Calculated properties

According to G0W0@ωB97X-D3(BJ)//ωB97X-D3(BJ), gaseous SnMe (name: methyltin) (remark: not checked against measurements) has a binding energy of occupied level 1 counted down from the HOMO, degenerate levels counted once of 6.7 eV, a binding energy of occupied level 2 counted down from the HOMO, degenerate levels counted once of 8.9 eV, a binding energy of occupied level 3 counted down from the HOMO, degenerate levels counted once of 9.2 eV, a binding energy of occupied level 4 counted down from the HOMO, degenerate levels counted once of 13.8 eV, a binding energy of occupied level 5 counted down from the HOMO, degenerate levels counted once of 13.9 eV and a binding energy of occupied level 6 counted down from the HOMO, degenerate levels counted once of 14.4 eV. According to G0W0@ωB97X-D3(BJ)//ωB97X-D3(BJ), gaseous BiS (name: bismuth monosulfide) (remark: not checked against measurements) has a binding energy of occupied level 1 counted down from the HOMO, degenerate levels counted once of 7.4 eV, a binding energy of occupied level 2 counted down from the HOMO, degenerate levels counted once of 9.3 eV, a binding energy of occupied level 3 counted down from the HOMO, degenerate levels counted once of 9.8 eV, a binding energy of occupied level 4 counted down from the HOMO, degenerate levels counted once of 10.2 eV, a binding energy of occupied level 5 counted down from the HOMO, degenerate levels counted once of 10.5 eV and a binding energy of occupied level 6 counted down from the HOMO, degenerate levels counted once of 10.7 eV. At the G0W0@ωB97X-D3(BJ)//ωB97X-D3(BJ) level, gaseous Zr(SiMe3)(OMe)3 (name: trimethoxo(trimethylsilyl)zirconium) (remark: not checked against measurements) shows a binding energy of occupied level 1 counted down from the HOMO, degenerate levels counted once of 7.6 eV, a binding energy of occupied level 2 counted down from the HOMO, degenerate levels counted once of 10.2 eV, a binding energy of occupied level 3 counted down from the HOMO, degenerate levels counted once of 10.3 eV, a binding energy of occupied level 4 counted down from the HOMO, degenerate levels counted once of 10.7 eV, a binding energy of occupied level 5 counted down from the HOMO, degenerate levels counted once of 11.1 eV and a binding energy of occupied level 6 counted down from the HOMO, degenerate levels counted once of 13.1 eV. According to G0W0@ωB97X-D3(BJ)//ωB97X-D3(BJ), gaseous PH2Et (name: ethylphosphine) has a binding energy of occupied level 1 counted down from the HOMO, degenerate levels counted once of 9.6 eV, a binding energy of occupied level 2 counted down from the HOMO, degenerate levels counted once of 12.0 eV, a binding energy of occupied level 3 counted down from the HOMO, degenerate levels counted once of 12.7 eV, a binding energy of occupied level 4 counted down from the HOMO, degenerate levels counted once of 13.5 eV, a binding energy of occupied level 5 counted down from the HOMO, degenerate levels counted once of 13.7 eV and a binding energy of occupied level 6 counted down from the HOMO, degenerate levels counted once of 14.8 eV. According to G0W0@ωB97X-D3(BJ)//ωB97X-D3(BJ), gaseous GeH2Et2 (name: diethylgermane) has a binding energy of occupied level 1 counted down from the HOMO, degenerate levels counted once of 10.2 eV, a binding energy of occupied level 2 counted down from the HOMO, degenerate levels counted once of 10.7 eV, a binding energy of occupied level 3 counted down from the HOMO, degenerate levels counted once of 11.5 eV, a binding energy of occupied level 4 counted down from the HOMO, degenerate levels counted once of 12.7 eV, a binding energy of occupied level 5 counted down from the HOMO, degenerate levels counted once of 13.2 eV and a binding energy of occupied level 6 counted down from the HOMO, degenerate levels counted once of 14.5 eV. At the G0W0@ωB97X-D3(BJ)//ωB97X-D3(BJ) level, gaseous W(OH)2 (name: dihydroxotungsten) (remark: not checked against measurements; a ground state's spin is unsure) shows a binding energy of occupied level 1 counted down from the HOMO, degenerate levels counted once of 6.6 eV, a binding energy of occupied level 2 counted down from the HOMO, degenerate levels counted once of 8.0 eV, a binding energy of occupied level 3 counted down from the HOMO, degenerate levels counted once of 8.1 eV, a binding energy of occupied level 4 counted down from the HOMO, degenerate levels counted once of 12.6 eV, a binding energy of occupied level 5 counted down from the HOMO, degenerate levels counted once of 13.6 eV and a binding energy of occupied level 6 counted down from the HOMO, degenerate levels counted once of 16.9 eV. According to G0W0@ωB97X-D3(BJ)//ωB97X-D3(BJ), gaseous ScCl2(NEtMe) (name: dichloro(ethylmethylamido)scandium) (remark: not checked against measurements) has a binding energy of occupied level 1 counted down from the HOMO, degenerate levels counted once of 9.1 eV, a binding energy of occupied level 2 counted down from the HOMO, degenerate levels counted once of 11.2 eV, a binding energy of occupied level 3 counted down from the HOMO, degenerate levels counted once of 11.5 eV, a binding energy of occupied level 4 counted down from the HOMO, degenerate levels counted once of 11.6 eV, a binding energy of occupied level 5 counted down from the HOMO, degenerate levels counted once of 11.9 eV and a binding energy of occupied level 6 counted down from the HOMO, degenerate levels counted once of 12.0 eV. According to G0W0@ωB97X-D3(BJ)//ωB97X-D3(BJ), gaseous Ru(allyl)Br(CO)2 (name: (allyl)bromodicarbonylruthenium) (remark: not checked against measurements) has a binding energy of occupied level 1 counted down from the HOMO, degenerate levels counted once of 8.4 eV, a binding energy of occupied level 2 counted down from the HOMO, degenerate levels counted once of 8.9 eV, a binding energy of occupied level 3 counted down from the HOMO, degenerate levels counted once of 9.5 eV, a binding energy of occupied level 4 counted down from the HOMO, degenerate levels counted once of 10.3 eV, a binding energy of occupied level 5 counted down from the HOMO, degenerate levels counted once of 10.7 eV and a binding energy of occupied level 6 counted down from the HOMO, degenerate levels counted once of 10.8 eV. At the G0W0@ωB97X-D3(BJ)//ωB97X-D3(BJ) level, gaseous MoO2Br (name: bromodioxomolybdenum) (remark: not checked against measurements) shows a binding energy of occupied level 1 counted down from the HOMO, degenerate levels counted once of 9.6 eV, a binding energy of occupied level 2 counted down from the HOMO, degenerate levels counted once of 11.6 eV, a binding energy of occupied level 3 counted down from the HOMO, degenerate levels counted once of 12.0 eV, a binding energy of occupied level 4 counted down from the HOMO, degenerate levels counted once of 12.3 eV, a binding energy of occupied level 5 counted down from the HOMO, degenerate levels counted once of 12.5 eV and a binding energy of occupied level 6 counted down from the HOMO, degenerate levels counted once of 13.4 eV. According to G0W0@ωB97X-D3(BJ)//ωB97X-D3(BJ), gaseous AlHMeCl (name: chlorohydrido(methyl)aluminium) has a binding energy of occupied level 1 counted down from the HOMO, degenerate levels counted once of 10.9 eV. According to G0W0@ωB97X-D3(BJ)//ωB97X-D3(BJ), gaseous SiH3(SiMe3) (name: (trimethylsilyl)silane) has a binding energy of occupied level 1 counted down from the HOMO, degenerate levels counted once of 9.8 eV, a binding energy of occupied level 2 counted down from the HOMO, degenerate levels counted once of 11.1 eV, a binding energy of occupied level 3 counted down from the HOMO, degenerate levels counted once of 12.3 eV, a binding energy of occupied level 4 counted down from the HOMO, degenerate levels counted once of 13.7 eV, a binding energy of occupied level 5 counted down from the HOMO, degenerate levels counted once of 14.0 eV and a binding energy of occupied level 6 counted down from the HOMO, degenerate levels counted once of 14.5 eV. At the G0W0@ωB97X-D3(BJ)//ωB97X-D3(BJ) level, gaseous GeCl3(OH) (name: trichloro(hydroxy)germane) shows a binding energy of occupied level 1 counted down from the HOMO, degenerate levels counted once of 12.3 eV, a binding energy of occupied level 2 counted down from the HOMO, degenerate levels counted once of 12.3 eV, a binding energy of occupied level 3 counted down from the HOMO, degenerate levels counted once of 12.7 eV, a binding energy of occupied level 4 counted down from the HOMO, degenerate levels counted once of 12.9 eV, a binding energy of occupied level 5 counted down from the HOMO, degenerate levels counted once of 13.1 eV and a binding energy of occupied level 6 counted down from the HOMO, degenerate levels counted once of 14.1 eV. At the G0W0@ωB97X-D3(BJ)//ωB97X-D3(BJ) level, gaseous Os(OH)2 (name: dihydroxoosmium) (remark: not checked against measurements; a ground state's spin is unsure) shows a binding energy of occupied level 1 counted down from the HOMO, degenerate levels counted once of 8.2 eV, a binding energy of occupied level 2 counted down from the HOMO, degenerate levels counted once of 8.6 eV, a binding energy of occupied level 3 counted down from the HOMO, degenerate levels counted once of 9.0 eV, a binding energy of occupied level 4 counted down from the HOMO, degenerate levels counted once of 9.3 eV, a binding energy of occupied level 5 counted down from the HOMO, degenerate levels counted once of 9.5 eV and a binding energy of occupied level 6 counted down from the HOMO, degenerate levels counted once of 10.2 eV. According to G0W0@ωB97X-D3(BJ)//ωB97X-D3(BJ), gaseous WO2(NMe2)2 (name: bis(dimethylamido)dioxotungsten) (remark: not checked against measurements) has a binding energy of occupied level 1 counted down from the HOMO, degenerate levels counted once of 8.7 eV, a binding energy of occupied level 2 counted down from the HOMO, degenerate levels counted once of 9.8 eV, a binding energy of occupied level 3 counted down from the HOMO, degenerate levels counted once of 10.5 eV, a binding energy of occupied level 4 counted down from the HOMO, degenerate levels counted once of 11.0 eV, a binding energy of occupied level 5 counted down from the HOMO, degenerate levels counted once of 12.0 eV and a binding energy of occupied level 6 counted down from the HOMO, degenerate levels counted once of 12.3 eV. According to G0W0@ωB97X-D3(BJ)//ωB97X-D3(BJ), gaseous Ti(NCO)(NMe2)3 (name: tris(dimethylamido)(isocyanato)titanium) (remark: not checked against measurements) has a binding energy of occupied level 1 counted down from the HOMO, degenerate levels counted once of 8.6 eV, a binding energy of occupied level 2 counted down from the HOMO, degenerate levels counted once of 10.1 eV, a binding energy of occupied level 3 counted down from the HOMO, degenerate levels counted once of 11.3 eV, a binding energy of occupied level 4 counted down from the HOMO, degenerate levels counted once of 11.5 eV, a binding energy of occupied level 5 counted down from the HOMO, degenerate levels counted once of 13.2 eV and a binding energy of occupied level 6 counted down from the HOMO, degenerate levels counted once of 14.0 eV. According to G0W0@ωB97X-D3(BJ)//ωB97X-D3(BJ), gaseous HfCl3(NMe2) (name: trichloro(dimethylamido)hafnium) (remark: not checked against measurements) has a binding energy of occupied level 1 counted down from the HOMO, degenerate levels counted once of 9.5 eV, a binding energy of occupied level 2 counted down from the HOMO, degenerate levels counted once of 11.6 eV, a binding energy of occupied level 3 counted down from the HOMO, degenerate levels counted once of 11.8 eV, a binding energy of occupied level 4 counted down from the HOMO, degenerate levels counted once of 11.9 eV, a binding energy of occupied level 5 counted down from the HOMO, degenerate levels counted once of 12.1 eV and a binding energy of occupied level 6 counted down from the HOMO, degenerate levels counted once of 12.5 eV. At the G0W0@ωB97X-D3(BJ)//ωB97X-D3(BJ) level, gaseous BiF (name: bismuth monofluoride) (remark: not checked against measurements) shows a binding energy of occupied level 1 counted down from the HOMO, degenerate levels counted once of 8.7 eV, a binding energy of occupied level 2 counted down from the HOMO, degenerate levels counted once of 13.2 eV, a binding energy of occupied level 3 counted down from the HOMO, degenerate levels counted once of 13.4 eV, a binding energy of occupied level 4 counted down from the HOMO, degenerate levels counted once of 13.7 eV, a binding energy of occupied level 5 counted down from the HOMO, degenerate levels counted once of 13.8 eV and a binding energy of occupied level 6 counted down from the HOMO, degenerate levels counted once of 18.0 eV. At the G0W0@ωB97X-D3(BJ)//ωB97X-D3(BJ) level, gaseous HfCl2(OtBu) (name: (tert-butoxo)dichlorohafnium) (remark: not checked against measurements) shows a binding energy of occupied level 1 counted down from the HOMO, degenerate levels counted once of 7.2 eV, a binding energy of occupied level 2 counted down from the HOMO, degenerate levels counted once of 11.1 eV, a binding energy of occupied level 3 counted down from the HOMO, degenerate levels counted once of 11.8 eV, a binding energy of occupied level 4 counted down from the HOMO, degenerate levels counted once of 11.9 eV, a binding energy of occupied level 5 counted down from the HOMO, degenerate levels counted once of 12.6 eV and a binding energy of occupied level 6 counted down from the HOMO, degenerate levels counted once of 13.1 eV. At the G0W0@ωB97X-D3(BJ)//ωB97X-D3(BJ) level, gaseous Sb(SiMe3)3 (name: tris(trimethylsilyl)antimony) shows a binding energy of occupied level 1 counted down from the HOMO, degenerate levels counted once of 7.7 eV. According to G0W0@ωB97X-D3(BJ)//ωB97X-D3(BJ), gaseous GeH3(iPr) (name: isopropylgermane) has a binding energy of occupied level 1 counted down from the HOMO, degenerate levels counted once of 10.3 eV, a binding energy of occupied level 2 counted down from the HOMO, degenerate levels counted once of 11.9 eV, a binding energy of occupied level 3 counted down from the HOMO, degenerate levels counted once of 12.5 eV, a binding energy of occupied level 4 counted down from the HOMO, degenerate levels counted once of 12.5 eV, a binding energy of occupied level 5 counted down from the HOMO, degenerate levels counted once of 13.9 eV and a binding energy of occupied level 6 counted down from the HOMO, degenerate levels counted once of 14.4 eV. At the G0W0@ωB97X-D3(BJ)//ωB97X-D3(BJ) level, gaseous SnCl2(OH2) (name: aquadichlorotin) shows a binding energy of occupied level 1 counted down from the HOMO, degenerate levels counted once of 9.8 eV. At the G0W0@ωB97X-D3(BJ)//ωB97X-D3(BJ) level, gaseous Ge(NHMe)4 (name: tetrakis(methylamino)germane) shows a binding energy of occupied level 1 counted down from the HOMO, degenerate levels counted once of 8.6 eV, a binding energy of occupied level 2 counted down from the HOMO, degenerate levels counted once of 9.1 eV, a binding energy of occupied level 3 counted down from the HOMO, degenerate levels counted once of 10.0 eV, a binding energy of occupied level 4 counted down from the HOMO, degenerate levels counted once of 11.6 eV, a binding energy of occupied level 5 counted down from the HOMO, degenerate levels counted once of 12.3 eV and a binding energy of occupied level 6 counted down from the HOMO, degenerate levels counted once of 13.5 eV. At the G0W0@ωB97X-D3(BJ)//ωB97X-D3(BJ) level, gaseous PCl2(NiPr2) (name: dichloro(diisopropylamino)phosphine) shows a binding energy of occupied level 1 counted down from the HOMO, degenerate levels counted once of 9.2 eV, a binding energy of occupied level 2 counted down from the HOMO, degenerate levels counted once of 9.6 eV, a binding energy of occupied level 3 counted down from the HOMO, degenerate levels counted once of 11.0 eV, a binding energy of occupied level 4 counted down from the HOMO, degenerate levels counted once of 11.6 eV, a binding energy of occupied level 5 counted down from the HOMO, degenerate levels counted once of 11.8 eV and a binding energy of occupied level 6 counted down from the HOMO, degenerate levels counted once of 12.0 eV. According to G0W0@ωB97X-D3(BJ)//ωB97X-D3(BJ), gaseous TiCpCl2 (name: dichloro(cyclopentadienyl)titanium) (remark: not checked against measurements) has a binding energy of occupied level 1 counted down from the HOMO, degenerate levels counted once of 8.2 eV, a binding energy of occupied level 2 counted down from the HOMO, degenerate levels counted once of 9.7 eV, a binding energy of occupied level 3 counted down from the HOMO, degenerate levels counted once of 10.1 eV, a binding energy of occupied level 4 counted down from the HOMO, degenerate levels counted once of 11.5 eV, a binding energy of occupied level 5 counted down from the HOMO, degenerate levels counted once of 11.7 eV and a binding energy of occupied level 6 counted down from the HOMO, degenerate levels counted once of 12.2 eV. At the G0W0@ωB97X-D3(BJ)//ωB97X-D3(BJ) level, gaseous PH2(OMe) (name: methoxyphosphine) shows a binding energy of occupied level 1 counted down from the HOMO, degenerate levels counted once of 10.1 eV, a binding energy of occupied level 2 counted down from the HOMO, degenerate levels counted once of 11.2 eV, a binding energy of occupied level 3 counted down from the HOMO, degenerate levels counted once of 12.5 eV, a binding energy of occupied level 4 counted down from the HOMO, degenerate levels counted once of 13.8 eV, a binding energy of occupied level 5 counted down from the HOMO, degenerate levels counted once of 16.0 eV and a binding energy of occupied level 6 counted down from the HOMO, degenerate levels counted once of 16.4 eV. At the G0W0@ωB97X-D3(BJ)//ωB97X-D3(BJ) level, gaseous GaMe2Cl (name: chlorodimethylgallium) shows a binding energy of occupied level 1 counted down from the HOMO, degenerate levels counted once of 10.3 eV. According to G0W0@ωB97X-D3(BJ)//ωB97X-D3(BJ), gaseous Mg(NH2)(NHtBu) (name: amido(tert-butylamido)magnesium) has a binding energy of occupied level 1 counted down from the HOMO, degenerate levels counted once of 8.0 eV. According to G0W0@ωB97X-D3(BJ)//ωB97X-D3(BJ), gaseous RhH(PF3)4 (name: hydridotetrakis(trifluorophosphine)rhodium) (remark: not checked against measurements) has a binding energy of occupied level 1 counted down from the HOMO, degenerate levels counted once of 9.4 eV, a binding energy of occupied level 2 counted down from the HOMO, degenerate levels counted once of 11.5 eV, a binding energy of occupied level 3 counted down from the HOMO, degenerate levels counted once of 11.9 eV, a binding energy of occupied level 4 counted down from the HOMO, degenerate levels counted once of 13.8 eV, a binding energy of occupied level 5 counted down from the HOMO, degenerate levels counted once of 14.5 eV and a binding energy of occupied level 6 counted down from the HOMO, degenerate levels counted once of 15.2 eV. According to G0W0@ωB97X-D3(BJ)//ωB97X-D3(BJ), gaseous AlMe2(OiPr) (name: isopropoxodimethylaluminium (DMAI)) has a binding energy of occupied level 1 counted down from the HOMO, degenerate levels counted once of 10.1 eV. According to G0W0@ωB97X-D3(BJ)//ωB97X-D3(BJ), gaseous SbH2(NiPr2) (name: (diisopropylamido)dihydridoantimony) has a binding energy of occupied level 1 counted down from the HOMO, degenerate levels counted once of 8.0 eV. According to G0W0@ωB97X-D3(BJ)//ωB97X-D3(BJ), gaseous In(OiPr)3 (name: triisopropoxoindium) has a binding energy of occupied level 1 counted down from the HOMO, degenerate levels counted once of 9.7 eV. According to G0W0@ωB97X-D3(BJ)//ωB97X-D3(BJ), gaseous In(hfac) (name: (hexafluoroacetylacetonato)indium) has a binding energy of occupied level 1 counted down from the HOMO, degenerate levels counted once of 9.8 eV.